L12 Ni3Si, +1.6% [111] uniaxial strain, lateral dimensions fixed
functional: PET-MAD-S 1.6 (machine-learned potential)
energy relative to the unstrained cell: 3.236 meV/atom
uniaxial stress, positive in tension: 6.120 GPa

KAuTe [P6_3/mmc, #194]
functional: PET-OMAD-S (machine-learned potential)
lowest optical phonon at the zone centre (negative if imaginary): 28.83 cm⁻¹